DFT results

AuGaY (Pnma, no. 62); r2SCAN; nearest-neighbour bond length d(Au–Ga): 2.59 Å; nearest-neighbour bond length d(Y–Ga): 3.07 Å
Ba2NiPuO6 (Fm-3m); r²SCAN+U; nearest-neighbour bond length d(Ni–O): 2.07 Å; nearest-neighbour bond length d(Pu–O): 2.07 Å; nearest-neighbour bond length d(Ba–O): 2.93 Å
AgGaLa2 (P4/mmm, no. 123); r2SCAN; nearest-neighbour bond length d(La–Ag): 3.29 Å; nearest-neighbour bond length d(La–Ga): 3.29 Å
Al4Pd5Zr (P4/mmm, no. 123); r2SCAN; nearest-neighbour bond length d(Pd–Al): 2.59 Å; nearest-neighbour bond length d(Zr–Pd): 2.97 Å
BiCdNaO4 (Imma, no. 74); r2SCAN; nearest-neighbour bond length d(Bi–O): 2.05 Å; nearest-neighbour bond length d(Na–O): 2.26 Å; nearest-neighbour bond length d(Cd–O): 2.29 Å
Li3Ce3PuS8 (R-3m); r2SCAN; nearest-neighbour bond length d(Pu–S): 2.73 Å; nearest-neighbour bond length d(Li–S): 2.80 Å; nearest-neighbour bond length d(Ce–S): 2.83 Å
K3AgCu2F9 (P-1); r²SCAN+U; nearest-neighbour bond length d(Cu–F): 1.86 Å; nearest-neighbour bond length d(Ag–F): 2.10 Å; nearest-neighbour bond length d(K–F): 2.76 Å
Au2Ga2Ni3 (R-3m, no. 166); r2SCAN; nearest-neighbour bond length d(Ni–Ga): 2.37 Å; nearest-neighbour bond length d(Ni–Au): 2.62 Å
Bi8K2Se13 (C2/m, no. 12); r²SCAN+rVV10; nearest-neighbour bond length d(Bi–Se): 2.71 Å; nearest-neighbour bond length d(K–Se): 3.30 Å
ordered LaNiSb0.5As0.5 (P-6m2, no. 187); r2SCAN; nearest-neighbour bond length d(Ni–As): 2.47 Å; nearest-neighbour bond length d(Ni–Sb): 2.47 Å; nearest-neighbour bond length d(La–Ni): 3.18 Å
ordered TiFePtGa0.5Al0.5 (P-4m2, no. 115); r2SCAN; nearest-neighbour bond length d(Pt–Al): 2.61 Å; nearest-neighbour bond length d(Ti–Pt): 2.61 Å; nearest-neighbour bond length d(Fe–Ga): 2.62 Å; nearest-neighbour bond length d(Ti–Fe): 2.62 Å
Mg6InSn2 (Immm); r2SCAN; dNN(Mg–Mg): 3.13 Å; nearest-neighbour bond length d(Mg–In): 3.15 Å; nearest-neighbour bond length d(Mg–Sn): 3.15 Å
BaLiNaSn (F-43m, no. 216); r2SCAN; nearest-neighbour bond length d(Li–Ba): 3.32 Å; nearest-neighbour bond length d(Na–Ba): 3.32 Å; nearest-neighbour bond length d(Na–Sn): 3.32 Å
Br6FrMo (C2/c, no. 15); r²SCAN+U+rVV10; nearest-neighbour bond length d(Mo–Br): 2.50 Å; nearest-neighbour bond length d(Fr–Br): 3.71 Å
Co3Fe5 (C2/m, no. 12); r2SCAN; nearest-neighbour bond length d(Fe–Co): 2.44 Å
Al3Si2Y2 (C2/m, no. 12); r2SCAN; dNN(Si–Si): 2.38 Å; nearest-neighbour bond length d(Al–Si): 2.61 Å; nearest-neighbour bond length d(Y–Si): 2.89 Å
Cs2Co2PtSe4 (Fmmm); r²SCAN+rVV10; nearest-neighbour bond length d(Co–Se): 2.37 Å; nearest-neighbour bond length d(Pt–Se): 2.47 Å; nearest-neighbour bond length d(Cs–Se): 3.59 Å
PoSe8Sn3 (R-3m, no. 166); r²SCAN+rVV10; nearest-neighbour bond length d(Sn–Se): 2.72 Å; nearest-neighbour bond length d(Po–Se): 2.85 Å
Br4Np (P2/c, no. 13); r²SCAN+rVV10; nearest-neighbour bond length d(Np–Br): 2.64 Å
Br9Cs3InMn2 (P-3m1, no. 164); r²SCAN+U+rVV10; nearest-neighbour bond length d(Mn–Br): 2.67 Å; nearest-neighbour bond length d(In–Br): 2.83 Å; nearest-neighbour bond length d(Cs–Br): 3.86 Å
C11H13CuN5O4 (P-1); r²SCAN+rVV10; nearest-neighbour bond length d(N–H): 1.02 Å; nearest-neighbour bond length d(C–H): 1.08 Å; nearest-neighbour bond length d(C–O): 1.26 Å; nearest-neighbour bond length d(C–N): 1.32 Å; nearest-neighbour bond length d(Cu–O): 1.96 Å
AgCu2Ga2Zn2 (C2/m, no. 12); r2SCAN; nearest-neighbour bond length d(Cu–Zn): 2.53 Å; nearest-neighbour bond length d(Cu–Ga): 2.56 Å; nearest-neighbour bond length d(Ag–Ga): 2.71 Å
ZrIn2 (Pnma); r2SCAN; dNN(In–In): 2.96 Å; nearest-neighbour bond length d(Zr–In): 3.01 Å
C16H12N2O (P1, no. 1); r²SCAN+rVV10; nearest-neighbour bond length d(C–H): 1.08 Å; nearest-neighbour bond length d(C–N): 1.16 Å; nearest-neighbour bond length d(C–O): 1.35 Å; dNN(C–C): 1.38 Å
Co4La8Sr (I4/m, no. 87); r2SCAN; nearest-neighbour bond length d(La–Co): 2.65 Å; nearest-neighbour bond length d(Sr–La): 4.09 Å
Li6TlIrO6 (R-3m); r2SCAN; nearest-neighbour bond length d(Li–O): 1.94 Å; nearest-neighbour bond length d(Ir–O): 2.00 Å; nearest-neighbour bond length d(Li–Tl): 2.96 Å
CrCuPd6 (P4/mmm, no. 123); r2SCAN; nearest-neighbour bond length d(Pd–Cu): 2.72 Å; dNN(Pd–Pd): 2.72 Å; nearest-neighbour bond length d(Cr–Pd): 2.73 Å
EuLu2Po4 (P2/m, no. 10); r²SCAN+rVV10; nearest-neighbour bond length d(Lu–Po): 3.04 Å; nearest-neighbour bond length d(Eu–Po): 3.24 Å
Co2FeNi (P4/mmm, no. 123); r2SCAN; dNN(Co–Co): 2.46 Å; nearest-neighbour bond length d(Fe–Ni): 2.46 Å
BLaN2 (R-3c, no. 167); r2SCAN; nearest-neighbour bond length d(B–N): 1.47 Å; nearest-neighbour bond length d(La–N): 2.56 Å
SrAgAu10 (Pmmm); r2SCAN; dNN(Au–Au): 2.74 Å; nearest-neighbour bond length d(Ag–Au): 2.96 Å; nearest-neighbour bond length d(Sr–Au): 3.28 Å
CaSe6Sn5 (C2/m, no. 12); r²SCAN+rVV10; nearest-neighbour bond length d(Sn–Se): 2.95 Å; nearest-neighbour bond length d(Ca–Se): 2.96 Å